First-principles data

Compound & System & Theory & Remark & Adsorption energy (negative if bound) [eV] \\
\hline
SiCl4 adsorbed on a clean amorphous Al2O3 surface & non-dissociative adsorption, θ = 0.90 nm⁻² & RPBE-D3//r²SCAN+rVV10 & not checked against measurements; one small patch, and a learned potential made the glass; at best metastable, as a reacted form is lower in r2SCAN+rVV10 & -0.53 \\
SiCl4 on mono-F-terminated Si(100)-(2×1), both dimer atoms carrying one F each & non-dissociative adsorption, θ = 0.85 nm⁻² & r²SCAN+rVV10 & not checked against measurements & -0.33 \\